Computed values

With DFT (r2SCAN), we obtain for Zn2Au2Eu3As4 [P-3m1, No. 164] a theoretical density of 8.41 g cm⁻³, a ΔE vs. competing phases of 17 meV/atom, an energy of cohesion of 3.46 eV/atom and a total density of states (TDOS) at E_F of 0.13 per eV per atom. With r²SCAN+rVV10, we obtain for AlFe2Mn4Si [P-4m2, No. 115] a maximum local moment m_max of 3.47 Bohr magnetons, a saturation magnetization of 0.15 T, an unsigned degree of spin polarisation at E_F of 38 % and a FM stabilisation energy against the most favourable competing order of -106.7 meV per magnetic atom. With DFT (r2SCAN), we obtain for Hg4Sc3C [R-3m, No. 166] a formation energy of -0.4 eV/atom. With DFT (r2SCAN), we obtain for OsGe [P2_13, No. 198] (no spin) a volume of 15 Å^3/atom. Calculations on TiHfN2 [P4/nmm, No. 129] with DFT (r2SCAN) yield a magnetization M of 0.0 μB per atom. With r²SCAN+rVV10, we obtain for CoK2O3 [Cmcm, No. 63] a computed minimum direct band gap of 1.29 eV. With r²SCAN+rVV10, we obtain for Sr2CaBr6 [P21/c] a volume of 32 Å^3/atom. With DFT (PBE), we obtain for Co2Fe3Y [P6/mmm, No. 191] a theoretical density of 7.19 g cm⁻³, a ΔE vs. competing phases of 17 meV/atom, an energy of cohesion of 4.92 eV/atom and a total density of states (TDOS) at E_F of 0.98 per eV per atom. With DFT (r2SCAN), we obtain for GdYAu [Pnma] a formation energy of -0.7 eV/atom. Calculations on Mg3BaSe4 [P-3m1, No. 164] with hybrid DFT (HSE06) yield a computed minimum direct band gap of 2.25 eV. Calculations on Tl2OF2 [Pnma, No. 62] with DFT (r2SCAN) yield a magnetization M of 0.0 μB per atom. Calculations on Ni2Nb [I4/mmm, No. 139] with DFT (r2SCAN) yield a modulus of rigidity (G) of 72.5 GPa and a Young's modulus (Y) of 196 GPa. With rev-vdW-DF2, we obtain for Nb2CBr2 [P-3m1] a formation energy of -0.8 eV/atom. Calculations on Fe2V [I4/mmm, No. 139] with DFT (PBE) yield a formation energy of -0.1 eV/atom. Calculations on Ir3ScB2 [P6/mmm, No. 191] (no spin) with DFT (r2SCAN) yield a formation energy of -0.7 eV/atom. Calculations on Cr3FeS6 [R3, No. 146] with DFT (r2SCAN) yield a formation energy of -0.9 eV/atom.